Calculated properties

Within HSE06 on r2SCAN geometries, an O atom (bonded to 3 In and 1 Ga; 3.25 Å from the defect) at an O vacancy (charge +2; the missing O was bonded to 3 In; nearest metals In at 1.8 Å, In at 2.1 Å, In at 2.5 Å, In at 3.3 Å and Ga at 3.3 Å) in amorphous In-Ga mixed oxide with a molar In-to-Ga ratio of 2:1 (remark: such values missed their lab check; a learned potential made the glass; includes a lasting rearrangement of the glass) is found to have a quadrupole coupling C_Q of ¹⁷O of -1.84 MHz.